Relaxed structures from a DFT study of these cases:
- solid Ba(C17H29)2(thf) (C17H29 has SMILES CC(C)(C)c1cc(C(C)(C)C)[c-](C(C)(C)C)c1); molecular crystal
- gaseous Ba(C17H29)2(thf) (C17H29 has SMILES CC(C)(C)c1cc(C(C)(C)C)[c-](C(C)(C)C)c1)

They can include metastable forms, forms that only their symmetry keeps from distorting, and reference structures, such as a clean host or a free molecule. Many lattices were held, and may come from another functional.

The crystal (BaC38H66O), relaxed in rev-vdW-DF2 with the lattice free:
{"group": "P2_1/c", "cell": {"a": 10.403, "b": 23.223, "c": 18.299, "beta": 123.98}, "sites": [["Ba", "4e", 0.4095, 0.6404, 0.1994], ["C", "4e", 0.0012, 0.1952, 0.9187], ["C", "4e", 0.0081, 0.6739, 0.1839], ["C", "4e", 0.0477, 0.1537, 0.4096], ["C", "4e", 0.0683, 0.6667, 0.0658], ["C", "4e", 0.0734, 0.0882, 0.4102], ["C", "4e", 0.076, 0.0742, 0.1084], ["C", "4e", 0.106, 0.6237, 0.0244], ["C", "4e", 0.1218, 0.2364, 0.6735], ["C", "4e", 0.1443, 0.7191, 0.0668], ["C", "4e", 0.1532, 0.7195, 0.6013], ["C", "4e", 0.1538, 0.5252, 0.6603], ["C", "4e", 0.1863, 0.56, 0.9141], ["C", "4e", 0.1992, 0.2066, 0.7636], ["C", "4e", 0.2025, 0.6473, 0.0004], ["C", "4e", 0.2037, 0.6773, 0.5567], ["C", "4e", 0.2083, 0.1795, 0.4788], ["C", "4e", 0.2116, 0.0376, 0.1811], ["C", "4e", 0.2275, 0.7054, 0.028], ["C", "4e", 0.2333, 0.0569, 0.2679], ["C", "4e", 0.2462, 0.0359, 0.6639], ["C", "4e", 0.253, 0.6555, 0.8812], ["C", "4e", 0.2617, 0.2405, 0.1771], ["C", "4e", 0.2693, 0.6173, 0.9547], ["C", "4e", 0.2757, 0.7162, 0.7016], ["C", "4e", 0.324, 0.5942, 0.4244], ["C", "4e", 0.3393, 0.2451, 0.8247], ["C", "4e", 0.3556, 0.0876, 0.1215], ["C", "4e", 0.3577, 0.0469, 0.1806], ["C", "4e", 0.3911, 0.1073, 0.9687], ["C", "4e", 0.4104, 0.544, 0.3087], ["C", "4e", 0.4246, 0.0347, 0.7154], ["C", "4e", 0.4428, 0.6053, 0.0225], ["C", "4e", 0.4551, 0.6822, 0.4163], ["C", "4e", 0.4627, 0.0419, 0.646], ["C", "4e", 0.4721, 0.6169, 0.4349], ["C", "4e", 0.484, 0.0881, 0.7762], ["C", "4e", 0.4913, 0.5194, 0.2735], ["C", "4e", 0.496, 0.0853, 0.1262], ["H", "4e", 0.0156, 0.6502, 0.6042], ["H", "4e", 0.0288, 0.5658, 0.3921], ["H", "4e", 0.0299, 0.7204, 0.1942], ["H", "4e", 0.035, 0.5654, 0.138], ["H", "4e", 0.0413, 0.529, 0.653], ["H", "4e", 0.0472, 0.219, 0.8863], ["H", "4e", 0.0476, 0.2276, 0.1682], ["H", "4e", 0.0496, 0.0636, 0.0427], ["H", "4e", 0.0507, 0.2072, 0.6175], ["H", "4e", 0.0621, 0.5797, 0.0105], ["H", "4e", 0.0622, 0.567, 0.8636], ["H", "4e", 0.0783, 0.1629, 0.3011], ["H", "4e", 0.0901, 0.1954, 0.9901], ["H", "4e", 0.1007, 0.1206, 0.1198], ["H", "4e", 0.1165, 0.6515, 0.2333], ["H", "4e", 0.1209, 0.0691, 0.4755], ["H", "4e", 0.122, 0.2026, 0.7866], ["H", "4e", 0.1251, 0.0502, 0.2646], ["H", "4e", 0.1289, 0.6816, 0.4845], ["H", "4e", 0.13, 0.6645, 0.8304], ["H", "4e", 0.1371, 0.5387, 0.5978], ["H", "4e", 0.1575, 0.0799, 0.3928], ["H", "4e", 0.1934, 0.5015, 0.1194], ["H", "4e", 0.1952, 0.6326, 0.5737], ["H", "4e", 0.1954, 0.5307, 0.9642], ["H", "4e", 0.2012, 0.0753, 0.6235], ["H", "4e", 0.2053, 0.0363, 0.7079], ["H", "4e", 0.2068, 0.2266, 0.4823], ["H", "4e", 0.2215, 0.6, 0.3565], ["H", "4e", 0.2341, 0.5557, 0.7116], ["H", "4e", 0.2372, 0.1629, 0.7602], ["H", "4e", 0.2376, 0.5379, 0.8829], ["H", "4e", 0.2381, 0.2033, 0.134], ["H", "4e", 0.247, 0.7448, 0.7387], ["H", "4e", 0.2485, 0.1625, 0.5446], ["H", "4e", 0.2564, 0.114, 0.0749], ["H", "4e", 0.26, 0.1035, 0.2788], ["H", "4e", 0.2819, 0.1244, 0.9566], ["H", "4e", 0.2853, 0.6722, 0.7267], ["H", "4e", 0.2945, 0.1671, 0.4644], ["H", "4e", 0.2946, 0.736, 0.017], ["H", "4e", 0.2963, 0.5305, 0.2914], ["H", "4e", 0.3022, 0.6173, 0.469], ["H", "4e", 0.3035, 0.6336, 0.8493], ["H", "4e", 0.3132, 0.697, 0.907], ["H", "4e", 0.317, 0.2245, 0.3627], ["H", "4e", 0.3191, 0.2253, 0.663], ["H", "4e", 0.3246, 0.6844, 0.5781], ["H", "4e", 0.3262, 0.0335, 0.3256], ["H", "4e", 0.3347, 0.548, 0.4405], ["H", "4e", 0.3527, 0.6917, 0.3495], ["H", "4e", 0.3748, 0.061, 0.9528], ["H", "4e", 0.3893, 0.5909, 0.6853], ["H", "4e", 0.3915, 0.7279, 0.7171], ["H", "4e", 0.4112, 0.0823, 0.6092], ["H", "4e", 0.4125, 0.544, 0.8253], ["H", "4e", 0.4132, 0.0065, 0.5975], ["H", "4e", 0.4135, 0.1289, 0.9232], ["H", "4e", 0.4359, 0.1281, 0.7372], ["H", "4e", 0.4388, 0.7058, 0.4631], ["H", "4e", 0.4412, 0.2001, 0.0779], ["H", "4e", 0.4451, 0.2204, 0.8708], ["H", "4e", 0.4494, 0.0854, 0.8231], ["H", "4e", 0.4592, 0.5759, 0.0745], ["H", "4e", 0.4934, 0.1456, 0.4464], ["H", "4e", 0.4975, 0.5842, 0.9922], ["O", "4e", 0.3673, 0.2207, 0.2677]]}

A free molecule (1 Ba, 38 C, 66 H and 1 O atoms), relaxed in rev-vdW-DF2:
106
pbc="F F F"
H 2.993 -0.147 2.462
H 2.743 -1.26 3.833
H 1.358 -0.765 2.843
H 4.789 -1.754 1.581
H 4.369 -3.446 1.232
H 4.469 -2.882 2.927
H 2.129 -3.668 3.41
H 2.045 -4.323 1.753
H 0.771 -3.229 2.344
H -2.231 2.261 -3.687
H -1.12 1.231 -2.767
H -1.635 2.808 -2.097
H -3.834 0.319 -3.835
H -4.484 -0.457 -2.367
H -2.793 -0.736 -2.848
H -4.645 2.534 -2.961
H -4.077 3.151 -1.384
H -5.216 1.786 -1.439
H 2.277 1.795 -3.952
H 1.568 1.739 -2.326
H 0.957 0.656 -3.608
H 4.49 1.549 -2.987
H 3.795 1.525 -1.35
H 4.921 0.236 -1.861
H 3.918 0.021 -4.69
H 2.699 -1.256 -4.509
H 4.247 -1.396 -3.654
H 0.902 -4.239 -4.284
H 1.781 -4.429 -2.739
H 2.361 -3.268 -3.95
H -1.26 -3.769 -3.097
H -1.331 -2.629 -1.728
H -0.411 -4.149 -1.588
H -0.566 -2.255 -4.659
H 0.826 -1.175 -4.506
H -0.626 -0.903 -3.511
H -0.725 -1.738 3.179
H -1.962 -2.684 4.029
H -1.9 -0.929 4.246
H -1.513 -2.911 1.017
H -3.26 -3 0.674
H -2.607 -3.773 2.13
H -4.381 -2.544 3.415
H -4.423 -0.76 3.442
H -4.889 -1.629 1.965
H -3.068 0.53 4.428
H -4.005 1.862 3.725
H -2.785 2.19 4.987
H -1.155 3.61 2.026
H -1.714 3.85 3.697
H -2.905 3.686 2.381
H -0.419 0.39 3.755
H -0.32 2.017 4.461
H 0.225 1.751 2.794
H -0.21 3.969 -0.084
H 1.054 3.843 -1.353
H 3.245 2.041 0.862
H 2.294 2.832 2.165
H 1.813 5.86 -0.226
H 1.244 5.272 1.36
H 3.651 4.719 1.429
H 3.616 4.167 -0.269
H 3.686 -0.211 -0.005
H 0.736 -3.368 -0.109
H -3.145 -1.342 -0.49
H -2.349 2.821 0.356
O 1.325 2.625 0.322
C 2.428 -1.032 2.8
C 4.163 -2.6 1.905
C 1.853 -3.431 2.369
C -1.972 1.926 -2.668
C -3.592 0.021 -2.802
C -4.347 2.24 -1.94
C 1.861 1.113 -3.189
C 4.1 0.888 -2.195
C 3.467 -0.687 -3.974
C 1.458 -3.7 -3.498
C -0.675 -3.33 -2.272
C 0.035 -1.676 -3.938
C -1.777 -1.73 3.507
C -2.516 -2.89 1.476
C -4.192 -1.635 2.818
C -3.01 1.574 4.1
C -1.934 3.327 2.753
C -0.541 1.457 3.535
C 0.872 3.883 -0.264
C 2.545 2.859 1.089
C 1.704 4.968 0.406
C 3.029 4.238 0.661
C 2.666 -2.232 1.861
C -3.17 1.244 -1.977
C 2.913 0.072 -2.751
C 0.571 -2.615 -2.844
C -2.733 -1.605 2.308
C -1.949 1.804 3.006
C 2.887 -0.865 -0.351
C 1.344 -2.515 -0.402
C -2.851 -0.434 0.031
C -2.437 1.742 0.477
C 2.279 -1.872 0.435
C -2.802 0.848 -0.556
C 2.365 -0.887 -1.679
C 1.362 -1.934 -1.712
C -2.533 -0.358 1.427
C -2.284 1.042 1.711
Ba 0.08 0.158 0.027

A free molecule (1 Ba, 38 C, 66 H and 1 O atoms), relaxed in rev-vdW-DF2:
106
pbc="F F F"
H 0.997 3.737 -1.241
H 2.238 4.365 -2.354
H 2.524 4.383 -0.594
H 1.038 1.569 -2.64
H 2.567 0.661 -2.828
H 2.329 2.214 -3.671
H 4.438 3.182 -2.65
H 4.742 1.615 -1.85
H 4.698 3.105 -0.881
H -1.791 -3.167 1.336
H -2.033 -3.168 3.103
H -0.899 -2.016 2.374
H -3.208 -1.234 4.218
H -3.911 0.096 3.26
H -2.145 -0.028 3.449
H -4.537 -2.864 2.839
H -4.334 -2.932 1.066
H -5.178 -1.552 1.805
H 1.546 -2.638 1.242
H 1.346 -2.021 2.906
H 2.465 -3.361 2.577
H 4.512 -3.06 1.309
H 3.598 -2.358 -0.045
H 5.011 -1.492 0.622
H 4.504 -2.192 3.504
H 3.532 -0.797 4.013
H 4.932 -0.548 2.953
H 2.318 2.266 5.169
H 2.975 2.888 3.627
H 3.501 1.307 4.237
H -0.049 2.524 4.37
H -0.537 1.975 2.746
H 0.621 3.317 2.934
H 1.699 -0.64 4.372
H 0.089 -0.351 3.668
H 0.576 0.475 5.161
H -0.86 2.84 -2.186
H -2.015 4.171 -2.395
H -2.313 2.62 -3.193
H -1.076 3.232 0.354
H -2.701 3.4 1.065
H -2.147 4.565 -0.151
H -4.293 4.112 -1.372
H -4.673 2.479 -1.984
H -4.737 2.802 -0.239
H -3.745 1.484 -3.604
H -4.797 0.11 -3.214
H -3.863 0.122 -4.736
H -2.103 -2.468 -2.828
H -2.942 -2.012 -4.328
H -3.869 -2.195 -2.817
H -1.043 1.045 -3.488
H -1.358 -0.211 -4.703
H -0.53 -0.641 -3.194
H 2.661 -1.975 -2.156
H 1.385 -2.061 -3.418
H -0.918 -3.654 -1.195
H 0.547 -4.179 -0.296
H 2.412 -4.249 -3.717
H 2.762 -4.398 -1.972
H 0.667 -5.692 -2.201
H -0.017 -4.466 -3.304
H 3.619 -0.254 -0.682
H 1.361 2.987 1.073
H -2.729 1.432 1.557
H -2.859 -2.202 -0.78
O 0.761 -2.458 -1.463
C 2.082 3.803 -1.419
C 2.134 1.67 -2.73
C 4.241 2.589 -1.74
C -1.871 -2.52 2.225
C -3.07 -0.612 3.318
C -4.344 -2.258 1.937
C 2.075 -2.405 2.185
C 4.141 -2.114 0.882
C 4.091 -1.224 3.173
C 2.638 1.981 4.151
C 0.313 2.345 3.344
C 0.941 0.127 4.18
C -1.933 3.078 -2.272
C -2.123 3.501 0.136
C -4.19 3.032 -1.167
C -3.834 0.394 -3.667
C -2.915 -1.846 -3.239
C -1.329 -0.005 -3.619
C 1.782 -2.538 -2.503
C 0.174 -3.778 -1.256
C 2.033 -4.026 -2.71
C 0.644 -4.619 -2.436
C 2.726 2.413 -1.516
C -3.01 -1.494 2.063
C 3.227 -1.414 1.91
C 1.473 1.324 3.374
C -2.702 2.643 -1.013
C -2.682 -0.346 -2.958
C 3.017 0.323 0.019
C 1.835 2.017 0.933
C -2.691 0.747 0.712
C -2.76 -1.15 -0.512
C 2.497 1.612 -0.244
C -2.793 -0.656 0.813
C 2.714 -0.073 1.356
C 1.941 1.005 1.942
C -2.608 1.146 -0.662
C -2.669 -0.074 -1.443
Ba 0.046 -0.149 -0.089
